Task: estimate the HSE result for TaAsTe [P4/nmm].
Answer: theoretical energy gap 0.00 eV

Q: What does HSEsol give for Pd3Rh [Pmmn]?
A: The theoretical energy gap is 0.00 eV.

Q: What does r²SCAN give for Ga2Y2Sc3N7 [R3m]?
A: The conduction-band effective mass is 0.40 m_0.

Task: estimate the GGA-PBEsol result for Mg4S2SeTe [P3m1] (+2% biaxial strain in the (0001) plane, other dimensions held).
Answer: low-frequency dielectric constant 8.0

Task: estimate the r²SCAN+rVV10 result for ordered GaP0.25As0.25Sb0.5 [Amm2] (at 0.5 GPa).
Answer: median optical transition energy E_med 3.777 eV

Q: What does GGA-PBEsol give for CsKLaBiSe4 [P2/m] (remark: doubtful)?
A: The hole effective mass mh* harmonically averaged over directions is 0.732 m_0.

Task: estimate the GGA-PBEsol result for PbCuNd [P63/mmc] (remark: not the ground state).
Answer: mean nearest-neighbour (NN) spacing 2.867 Å, unit-cell parameter a 4.601 Å and average distance from the Nd site to its 12 nearest neighbors 3.290 Å

Task: estimate the revTPSS result for ordered Sc4.5Al1.5N [P-3m1] (at 8 GPa) (remark: doubtful: the average over energy may be far from the value at the Fermi level itself, and can even change the other way).
Answer: D(E) averaged from about 0.4 eV below to about 0.4 eV above EF 0.728 states/eV per atom

Task: estimate the r²SCAN result for Co4ZnGa3 [R-3m].
Answer: D(E) averaged from about 0.2 eV below to about 0.2 eV above EF 0.303 states/eV per atom

Q: What does SevenNet-0 (machine-learned potential) give for Au5Ir [Cmmm]?
A: The bulk modulus K is 156 GPa.

Task: estimate the r²SCAN result for MnCuRbTe2 [I-4m2] ([001] axis strained uniaxially by +2.4%).
Answer: maximum atom-resolved spin moment 4.314 μB, energy difference ΔE with respect to the unstrained lattice 1.469 meV per atom and axial stress under uniaxial loading (tensile positive) 0.727 GPa

Q: What does vdW-DF-cx give for RhSrBaH5 [Imm2] ([100] axis strained uniaxially by -2.4%)?
A: The theoretical minimum direct band gap is 0.681 eV.

Q: What does PET-MAD-S 1.6 (machine-learned potential) give for BiSbO4 (bismuth antimonate) [I41/amd]?
A: The C44 is 35.70 GPa, the Voigt-Reuss-Hill Poisson ratio ν_VRH is 0.353, the longitudinal sound velocity vl (polycrystalline) is 4.771 km s⁻¹, the polycrystalline transverse sound velocity is 2.273 km s⁻¹ and the Debye temperature derived from elastic moduli is 302.9 K.

Q: What does r²SCAN give for ordered Hf0.5Zr0.25Ti0.25N [C2/m] (ε = +2% along [100], all other strain components zero)?
A: The mean nearest-neighbour (NN) spacing is 2.215 Å, the minimum first-shell distance around Zr is 2.277 Å and the first-shell Zr bond distance (max.) is 2.297 Å.

Task: estimate the r²SCAN+D4 result for C12H10CuN12 [P-1] ((001) biaxial strain, ε = +0.75%) (remark: doubtful).
Answer: hole effective mass mh* harmonically averaged over directions 3.024 m_0

Q: What does MACE-MPA-0 (machine-learned potential) give for Ca2ScRuO6 [C2/m]?
A: The arithmetic mean of the Voigt and Reuss shear moduli is 62.70 GPa, the Young's modulus (Voigt–Reuss–Hill average) is 165.1 GPa, the Voigt-Reuss-Hill Poisson ratio ν_VRH is 0.316, the longitudinal sound velocity vl (polycrystalline) is 7.334 km s⁻¹, the polycrystalline transverse sound velocity is 3.801 km s⁻¹ and the Debye temperature derived from elastic moduli is 548.3 K.